Computed values

Compound, System, Method, Remark, Transition level above valence band of monoclinic HfO2 (+1/0) [eV], Transition level above valence band of monoclinic HfO2 (0/-1) [eV]
near-interface V_O–Cl defect in the m-HfO2(001)/a-SiO2 stack, 0.2 Å from interface 1 in m-HfO2, TASK, one site in one model; a metastable level in HSE06; the defect moves or rebonds away from this site; includes a wider rearrangement of the stack; its depth differs with its charge; the same calculation in HSE06 missed its lab check, 4.46, 3.60